Compound  Symmetry  Case  Method  Remark  Result
zinc-blende GaAs  F-43m  Ga on As's site next to Te on As's site, in its lowest form at each charge  r²SCAN  -  P_min (q = 0), lowest principal value of the elastic dipole tensor Pij (P > 0 for expansion) 3.5 eV; intermediate principal elastic dipole component, charge 0 (sign convention: positive = expansive) 9.5 eV; elastic dipole tensor, max. principal value (q = 0, > 0 for expansion) 10.0 eV
monoclinic HfO2  P21/c  Sr on Hf's site next to interstitial Cu, in its lowest form at each charge  DD-r2SCAN  not checked against measurements  lowest principal value of the defect elastic dipole, q = -1, Fermi energy at the valence-band maximum (expansion positive) 15.1 eV; P2 (principal elastic dipole components ordered P1 ≤ P2 ≤ P3, positive = expansive), q = -1, EF = E_VBM 22.8 eV; P1 in the -1 charge state for EF = Ev (elastic dipole principal values ordered P1 ≥ P2 ≥ P3, positive for dilatation of the crystal) 34.1 eV
Si-I  -  complex formed by substitutional platinum and an interstitial carbon atom, ground-state configuration in each charge state  HSE  -  lowest principal value of the defect elastic dipole, q = -1, Fermi energy at the valence-band maximum (expansion positive) -10.0 eV; P2 (principal elastic dipole components ordered P1 ≤ P2 ≤ P3, positive = expansive), q = -1, EF = E_VBM -6.6 eV; P1 in the -1 charge state for EF = Ev (elastic dipole principal values ordered P1 ≥ P2 ≥ P3, positive for dilatation of the crystal) 17.2 eV